{"compound": "Zr3AlC2 MAX phase", "space_group": "P6_3/mmc", "method": "optB88-vdW", "density of states within about 0.4 eV of the Fermi energy [states/eV per atom]": 0.310}
{"compound": "SrRh6SiAs3", "space_group": "P-6m2", "system": "neutral arsenic vacancy, calculated in a cell of 33 atoms", "method": "DFT (PBEsol)", "density of states within about 0.4 eV of the Fermi energy [states/eV per atom]": 0.461}
{"compound": "Mg2Ir5B2As", "space_group": "P4/mbm", "method": "MS-B86bl", "density of states within about 0.4 eV of the Fermi energy [states/eV per atom]": 0.253}
{"compound": "Zr2InN", "space_group": "P63/mmc", "system": "S substituting for N, 1 in 8", "method": "r2SCAN meta-GGA", "density of states within about 0.4 eV of the Fermi energy [states/eV per atom]": 0.400}
{"compound": "Y2CuGeBi", "space_group": "P63/mmc", "method": "DFT (PBEsol)", "density of states within about 0.4 eV of the Fermi energy [states/eV per atom]": 0.275}
{"compound": "URhAl", "space_group": "P-62m", "system": "Ru substituting for Rh (next to 6 Al and 3 U), 16.7% Ru", "method": "mBEEF", "density of states within about 0.4 eV of the Fermi energy [states/eV per atom]": 1.513, "degree of spin polarisation around E_F [%]": 53.75, "total magnetic moment per cell [Bohr magnetons]": 12.82, "max. atomic spin moment m_s [Bohr magnetons]": 2.082}
{"compound": "PtNi2Al3", "space_group": "Pmmm", "system": "gallium-for-aluminum substitution (next to 6 Al, 6 Ni and 2 Pt), on 1 of 12 sublattice sites", "method": "r2SCAN meta-GGA", "density of states within about 0.4 eV of the Fermi energy [states/eV per atom]": 0.401}
{"compound": "Ba3BiO", "space_group": "R-3m", "method": "r2SCAN meta-GGA", "density of states within about 0.4 eV of the Fermi energy [states/eV per atom]": 0.537}